Calculated properties

monoclinic NbTe2 (space group C2/m) by r2SCAN+rVV10 => current spin polarization P (majority minus minority) 0.0 %, square root of the Fermi-surface average of v_F² 3.54 10⁵ m/s, lowest Drude plasma frequency in any crystal direction 1.20 eV, bulk resistivity times mean free path, ρ0λ 42.9 10⁻¹⁶ Ω m², minimum ρλ over the transport axes 21.9 10⁻¹⁶ Ω m², resistivity × electron MFP, worst axis 104.2 10⁻¹⁶ Ω m²
BaCoP₂ (space group Cmcm) by r²SCAN => current spin polarization P (majority minus minority) 0.0 %, lowest Drude plasma frequency in any crystal direction 0.40 eV, largest plasma energy ħω_p along any direction 0.81 eV, bulk resistivity times mean free path, ρ0λ 345.6 10⁻¹⁶ Ω m², minimum ρλ over the transport axes 208.7 10⁻¹⁶ Ω m², resistivity × electron MFP, worst axis 680.8 10⁻¹⁶ Ω m²
Rh3InPb2 (space group P63/mmc) by r2SCAN+rVV10 => current spin polarization P (majority minus minority) 0.0 %, square root of the Fermi-surface average of v_F² 5.05 10⁵ m/s, lowest Drude plasma frequency in any crystal direction 1.99 eV, bulk resistivity times mean free path, ρ0λ 18.1 10⁻¹⁶ Ω m², minimum ρλ over the transport axes 7.6 10⁻¹⁶ Ω m², resistivity × electron MFP, worst axis 57.7 10⁻¹⁶ Ω m²
La₃Pt₄ (space group R3̄) by r²SCAN => current spin polarization P (majority minus minority) 0.0 %, lowest Drude plasma frequency in any crystal direction 1.93 eV, largest plasma energy ħω_p along any direction 3.10 eV, bulk resistivity times mean free path, ρ0λ 31.4 10⁻¹⁶ Ω m², minimum ρλ over the transport axes 20.6 10⁻¹⁶ Ω m², resistivity × electron MFP, worst axis 42.7 10⁻¹⁶ Ω m²
Sn2MoS2 (space group P-6m2) by r2SCAN+rVV10 => current spin polarization P (majority minus minority) 0.0 %, square root of the Fermi-surface average of v_F² 11.60 10⁵ m/s, lowest Drude plasma frequency in any crystal direction 0.10 eV, bulk resistivity times mean free path, ρ0λ 20.2 10⁻¹⁶ Ω m², minimum ρλ over the transport axes 13.5 10⁻¹⁶ Ω m², largest plasma energy ħω_p along any direction 6.98 eV
YIrC (space group P4/mmm) by r2SCAN+rVV10 => current spin polarization P (majority minus minority) 0.0 %, square root of the Fermi-surface average of v_F² 8.72 10⁵ m/s, lowest Drude plasma frequency in any crystal direction 3.90 eV, bulk resistivity times mean free path, ρ0λ 10.4 10⁻¹⁶ Ω m², minimum ρλ over the transport axes 4.7 10⁻¹⁶ Ω m², resistivity × electron MFP, worst axis 25.9 10⁻¹⁶ Ω m²
ReGa₃ (space group P4₂/mnm) by r²SCAN => current spin polarization P (majority minus minority) 0.0 %, lowest Drude plasma frequency in any crystal direction 1.92 eV, largest plasma energy ħω_p along any direction 1.94 eV, bulk resistivity times mean free path, ρ0λ 31.6 10⁻¹⁶ Ω m², minimum ρλ over the transport axes 30.5 10⁻¹⁶ Ω m², resistivity × electron MFP, worst axis 32.1 10⁻¹⁶ Ω m²
Th3Ir (space group I-42m) by r²SCAN => current spin polarization P (majority minus minority) 0.0 %, lowest Drude plasma frequency in any crystal direction 2.07 eV, largest plasma energy ħω_p along any direction 3.02 eV, bulk resistivity times mean free path, ρ0λ 20.1 10⁻¹⁶ Ω m², minimum ρλ over the transport axes 13.6 10⁻¹⁶ Ω m², resistivity × electron MFP, worst axis 26.3 10⁻¹⁶ Ω m²
Pt₂MnAl (space group Fm3̄m) by r²SCAN => current spin polarization P (majority minus minority) 0.0 %, lowest Drude plasma frequency in any crystal direction 5.23 eV, largest plasma energy ħω_p along any direction 5.23 eV, bulk resistivity times mean free path, ρ0λ 13.0 10⁻¹⁶ Ω m², minimum ρλ over the transport axes 13.0 10⁻¹⁶ Ω m², resistivity × electron MFP, worst axis 13.0 10⁻¹⁶ Ω m²
ZrNi₄Be₈ (space group I4/mmm) by PBE => current spin polarization P (majority minus minority) 0.0 %, maximum-to-minimum plasma frequency ratio 1.19
V2Ru (space group P-3m1) by r²SCAN => current spin polarization P (majority minus minority) 0.0 %, lowest Drude plasma frequency in any crystal direction 3.55 eV, largest plasma energy ħω_p along any direction 4.66 eV, mean resistivity scaling figure of merit ρ0λ 13.8 10⁻¹⁶ Ω m², minimum ρλ over the transport axes 9.8 10⁻¹⁶ Ω m², resistivity × electron MFP, worst axis 17.3 10⁻¹⁶ Ω m²
Y₈C₃I₁₀ (space group C2/m) by r2SCAN+rVV10 => current spin polarization P (majority minus minority) 0.0 %, square root of the Fermi-surface average of v_F² 3.37 10⁵ m/s, lowest Drude plasma frequency in any crystal direction 0.34 eV, bulk resistivity times mean free path, ρ0λ 75.5 10⁻¹⁶ Ω m², minimum ρλ over the transport axes 26.5 10⁻¹⁶ Ω m², maximum plasma energy ħω_p 2.57 eV
Pt3SbTe2 (space group P-3m1) by r2SCAN+rVV10 => current spin polarization P (majority minus minority) 0.0 %, square root of the Fermi-surface average of v_F² 7.50 10⁵ m/s, lowest Drude plasma frequency in any crystal direction 3.51 eV, bulk resistivity times mean free path, ρ0λ 13.1 10⁻¹⁶ Ω m², minimum ρλ over the transport axes 10.2 10⁻¹⁶ Ω m², resistivity × electron MFP, worst axis 30.6 10⁻¹⁶ Ω m²
Y3Zn4Te (space group R-3m) by r²SCAN => current spin polarization P (majority minus minority) 0.0 %, lowest Drude plasma frequency in any crystal direction 2.42 eV, largest plasma energy ħω_p along any direction 3.32 eV, bulk resistivity times mean free path, ρ0λ 22.8 10⁻¹⁶ Ω m², minimum ρλ over the transport axes 20.2 10⁻¹⁶ Ω m², resistivity × electron MFP, worst axis 30.8 10⁻¹⁶ Ω m²
Bi₄Ni₃Se₃ (space group R3̄m) by r²SCAN => current spin polarization P (majority minus minority) 0.0 %, lowest Drude plasma frequency in any crystal direction 2.22 eV, largest plasma energy ħω_p along any direction 2.70 eV, bulk resistivity times mean free path, ρ0λ 36.4 10⁻¹⁶ Ω m², minimum ρλ over the transport axes 30.9 10⁻¹⁶ Ω m², resistivity × electron MFP, worst axis 56.2 10⁻¹⁶ Ω m²
RbAu3 (space group P-62m) by r²SCAN => current spin polarization P (majority minus minority) 0.0 %
Ca₃In₄N₂ (space group I4/mmm) by r2SCAN+rVV10 => current spin polarization P (majority minus minority) 0.0 %, square root of the Fermi-surface average of v_F² 9.14 10⁵ m/s, lowest Drude plasma frequency in any crystal direction 0.75 eV, bulk resistivity times mean free path, ρ0λ 20.7 10⁻¹⁶ Ω m², minimum ρλ over the transport axes 13.9 10⁻¹⁶ Ω m², resistivity × electron MFP, worst axis 604.9 10⁻¹⁶ Ω m²
BaNi2Ge (space group Pmmn) by r²SCAN => current spin polarization P (majority minus minority) 0.0 %, lowest Drude plasma frequency in any crystal direction 1.41 eV, largest plasma energy ħω_p along any direction 4.11 eV, bulk resistivity times mean free path, ρ0λ 21.5 10⁻¹⁶ Ω m², minimum ρλ over the transport axes 14.6 10⁻¹⁶ Ω m², resistivity × electron MFP, worst axis 86.9 10⁻¹⁶ Ω m²
NaAl₅Ge (space group P4/nmm) by PBEsol => current spin polarization P (majority minus minority) 0.0 %, ħω_p,max − ħω_p,min 6.67 eV
Sc₂Cu₂In (space group P4/mbm) by r²SCAN => current spin polarization P (majority minus minority) 0.0 %, lowest Drude plasma frequency in any crystal direction 2.85 eV, largest plasma energy ħω_p along any direction 5.61 eV, bulk resistivity times mean free path, ρ0λ 13.1 10⁻¹⁶ Ω m², minimum ρλ over the transport axes 7.2 10⁻¹⁶ Ω m², resistivity × electron MFP, worst axis 22.4 10⁻¹⁶ Ω m²
Nb₅Sb₄ (space group I4/m) by r²SCAN => current spin polarization P (majority minus minority) 0.0 %, lowest Drude plasma frequency in any crystal direction 2.53 eV, largest plasma energy ħω_p along any direction 2.98 eV, bulk resistivity times mean free path, ρ0λ 25.6 10⁻¹⁶ Ω m², minimum ρλ over the transport axes 20.2 10⁻¹⁶ Ω m², resistivity × electron MFP, worst axis 29.5 10⁻¹⁶ Ω m²
Ta2Te (space group P4/mmm) by r2SCAN+D4 => current spin polarization P (majority minus minority) 0.0 %, square root of the Fermi-surface average of v_F² 4.48 10⁵ m/s, lowest Drude plasma frequency in any crystal direction 0.80 eV, largest plasma energy ħω_p along any direction 4.09 eV, bulk resistivity times mean free path, ρ0λ 21.4 10⁻¹⁶ Ω m², minimum ρλ over the transport axes 14.7 10⁻¹⁶ Ω m²
VMo₂B₄ (space group Immm) by r²SCAN => current spin polarization P (majority minus minority) 0.0 %, lowest Drude plasma frequency in any crystal direction 5.52 eV, largest plasma energy ħω_p along any direction 5.92 eV, mean resistivity scaling figure of merit ρ0λ 8.8 10⁻¹⁶ Ω m², minimum ρλ over the transport axes 8.2 10⁻¹⁶ Ω m², resistivity × electron MFP, worst axis 9.2 10⁻¹⁶ Ω m²
Rh₂GaAl (space group P4/mmm) by r²SCAN => current spin polarization P (majority minus minority) 0.0 %